Simulation summary

Compound & Symmetry & Case & Functional & Remark & Result \\
\hline
gaseous TiPhCl3 & - & name: trichloro(phenyl)titanium & ωB97M-V//ωB97X-D3(BJ) & - & C 2p share of the orbital emptied by vertical ionization 90 %; Cl 3p share of the orbital emptied by vertical ionization 6 %; root-mean-square radius of the orbital emptied by vertical ionization 2.0 Å \\
clean silver (111) surface & - & ordered monolayer of the carboxylic acid C13H26O2 (R-COOH → RCOO* + ½ H2, R = dodecyl), 3.97 molecules per nm², 2 per cell & BEEF-vdW on rev-vdW-DF2 geometries & not checked against measurements & reaction energy per molecule (from the uncoated surface and the gas, negative if favourable) -0.88 eV; work function of the uncoated surface 4.67 eV \\
a-InGaO (In:Ga = 3:1) & - & O atom (bonded to 2 In and 2 Ga; 3.86 Å from the defect) at an O vacancy holding two H (charge 0; as two H on metals; the missing O was bonded to 3 In; nearest metals In at 1.9 Å, In at 2.1 Å, In at 2.1 Å, In at 3.7 Å and In at 3.7 Å) & r2SCAN meta-GGA & such values missed their lab check; a learned potential made the glass; the sign means little, as η is near 1 & quadrupole coupling C_Q of ¹⁷O -2.89 MHz; field-gradient asymmetry η 0.94 \\
OH on the GaN(0001) surface with 3/4 ML NH2 and 1/4 ML NH3 on the top Ga atoms & - & coverage 0.95 per nm², intact & HSE06-D3//r2SCAN+rVV10 & not checked against measurements; the slab has an unscreened polarization field; at best metastable, as a reacted form is lower in r2SCAN+rVV10 & adsorption energy (negative if bound) -0.41 eV \\
Si-I & - & Mg at a substitutional site, charge -2 & HSE06 (partly with r2SCAN force constants) + T-matrix & not checked against measurements & resonant phonon-scattering frequency 3.1 THz \\
C in place of one Ti atom 0.2 Å below the TiN(100) surface & - & C relaxes off the site & RPBE on rescaled rev-vdW-DF2 geometries & the same calculation in rev-vdW-DF2 missed its lab check on pure metals; a host atom moved far off its site & substitution energy (C taken from gaseous CH4 minus 2 H2, Ti returned to solid Ti) 6.12 eV \\
gaseous SiF3(hfac)⁺ & - & doublet, rearranged, cation of: trifluoro(hexafluoroacetylacetonato)silane & ωB97X-D3(BJ) & - & Hirshfeld charge on the Si atom 0.74 e; Hirshfeld spin population on the Si atom 0.01 \\
polar orthorhombic (Pca21) Hf0.5Zr0.5O2 with Y on 6.25% of the cation sites and compensating vacancies on 1.56% of the O sites & - & (001) film at -3% biaxial strain, one quasi-random Hf15Zr15Y2O63 cell & r2SCAN+rVV10 & - & volume per cation site 32.53 Å³; mean polar displacement of the anions from their fluorite sites 0.290 Å; mean in-plane stress (positive if tensile) -15.0 GPa \\
SiGe (F-43m) with In on 1.56% of the Si sites (3.7×10²⁰ cm⁻³) & - & ordered alloy, periodic array of neutral dopants, at the undoped r2SCAN lattice, no spin-orbit coupling & LAK on r2SCAN geometries & the same calculation in HSE06 missed its lab check & calculated change in the band gap on doping (between the host-like band edges) -0.106 eV \\
InGaZnO4 in the amorphous phase & - & O atom (bonded to 1 In, 1 Ga and 1 Zn; 3.84 Å from the defect) at interstitial H (charge -1; as H on metal; nearest metals In at 1.8 Å, Zn at 2.0 Å, In at 2.2 Å, In at 2.7 Å and Zn at 2.8 Å) & r2SCAN meta-GGA & not checked against measurements; a learned potential made the glass; usually not the lowest form at this charge; without the cell's charged background, about 0.2 eV higher per unit of positive charge; with the core hole its sign may differ & initial-state O 1s binding-energy shift (relative to its element's mean in the defect-free film) -0.46 eV; initial-state O 1s binding-energy shift (relative to the same atom without the defect) 0.03 eV \\
clean Ge-terminated Si(001)-(2×1) (three Ge layers) & - & reaction Ge2H6(g) → GeH3* + GeH3* (dissociative adsorption; the two halves go to facing atoms of two dimer rows) at whichever two nearby dimer atoms give the lowest path (bare Ge and bare Ge), 2.36 nm² cell & transition-state theory on rev-vdW-DF2//r2SCAN+rVV10 & r2SCAN+rVV10 missed its lab check on barriers & log10 of the rate constant of crossing the barrier in s⁻¹ (from the adsorbed state, 800 °C) 8.6; log10 of the rate constant of crossing the barrier in s⁻¹ (from the adsorbed state, 1000 °C) 9.1 \\
SiH4/Mo(110) & - & - & rev-vdW-DF2 & this method missed its lab check; some starts fell apart, so it may be short-lived & adsorption energy (negative if bound) -2.45 eV \\
LaNi2Si & R-3m & (11-20) top surface, current in that plane and perpendicular to [1-10-1], single crystal with fully diffuse surfaces & r2SCAN + a Boltzmann size-effect model & not checked against measurements; its bulk resistivity comes from a calculation that missed its lab check & square-wire resistivity at 295 K (5 nm wide) 39.1 μΩ cm; square-wire resistivity at 295 K (10 nm wide) 28.3 μΩ cm; square-wire resistivity at 295 K (20 nm wide) 22.9 μΩ cm \\
the gas-phase dissociative electron attachment e⁻ + SiF2(NH2) → SiF(NH2)⁻ + F & - & - & B2GP-PLYP-D3(BJ)//ωB97X-D3(BJ) & not checked against measurements & thermochemical threshold energy at 0 K 4.88 eV \\
gaseous TaOCl2⁻ & - & anion of: dichlorooxotantalum & ωB97M-V//ωB97X-D3(BJ) & - & ground-state spin multiplicity 1 \\
bare Co(0001) surface & - & Mo atom (bonded to 2 O and 2 Cl, and to Co of the surface) of intact adsorbed MoO2Cl2, coverage 1.19 per nm² & r2SCAN ΔSCF on r2SCAN+rVV10 geometries & not checked against measurements; partly dissociated, with a bond stretched by over 18%; at best metastable, as a reacted form is lower; about the mean of a spin-split line; less sure for a transition metal in a compound & core-level Mo 3d5/2 binding-energy shift (relative to Mo bonded to 2 O and 2 Cl in gaseous MoO2Cl2, after adding the adsorbate-free surface's work function) -5.33 eV; initial-state part of the Mo 3d5/2 shift (relative to Mo bonded to 2 O and 2 Cl in gaseous MoO2Cl2, after adding the adsorbate-free surface's work function) -1.31 eV; final-state (screening) part of the Mo 3d5/2 shift (relative to Mo bonded to 2 O and 2 Cl in gaseous MoO2Cl2, after adding the adsorbate-free surface's work function) -4.02 eV \\